First-principles data

When the (10-10) facet of hexagonal SeTe$_{2}$Zn$_{3}$ in P6$_{3}$mc, no. 186 (10.9-Å-thick slab) is calculated with DFT-LDA, the EA is 4.0 eV. We ran optB86b-vdW on the (11-20) facet of rhombohedral PbPo$_{2}$Sn in R-3m, no. 166 (9.2-Å-thick slab) and found that its EA is 4.2 eV. When the (001) face of TlCO₂H in Pnna, orthorhombic (8.7 Å thick layer) is calculated with DFT (r2SCAN), the EA is 3.1 eV. We ran r2SCAN+D4 on the (110) surface of Bi3Te2Se2 in C2/m (8.3 Å film) and found that its EA is 4.2 eV. When the (010) facet of orthorhombic S$_{2}$SeY$_{2}$ in Immm, no. 71 (10.7-Å-thick slab) is calculated with DFT (PBEsol), the EA is 3.9 eV. When the (010) surface of Pb4SnS3Se2 in Cm (8.4 Å film) is calculated with hybrid DFT (HSE06), the EA is 3.1 eV. We ran DFT-LDA on a (101) film of BaCaAsF (about 8 Å thick (on the ordered crystal's own axes), with Pb for the outermost Ca) and found that its EA is 3.1 eV. Measurements on SnTe (Fm-3m) find an electron affinity of 4.2 eV (8e+20 carriers per cm³, from Al-Al2O3-SnTe junction, tunnelling). We ran DFT (r2SCAN) on the (11-20) facet of β-SnTe (4.4-Å-thick slab) and found that its EA is 3.7 eV. When a free-standing 2D crystal of monoclinic I$_{4}$LiY in P2/m, no. 10 (1L nanosheet) is calculated with rev-vdW-DF2, the EA is 4.2 eV. When the (100) facet of orthorhombic Ga$_{2}$In$_{3}$PSb$_{4}$ in Imm2, no. 44 (8.8-Å-thick slab) is calculated with DFT (r2SCAN), the EA is 4.0 eV. When a free-standing 2D crystal of monoclinic HfPt$_{4}$S$_{4}$Se$_{6}$ in C2/m, no. 12 (2L) is calculated with optB88-vdW, the EA is 4.8 eV. We ran MGGAC on the (101) facet of tetragonal GeMn$_{2}$Se$_{4}$ in I-42m, no. 121 (5.1-Å-thick slab) (remark: not the ground state) and found that its EA is 4.4 eV.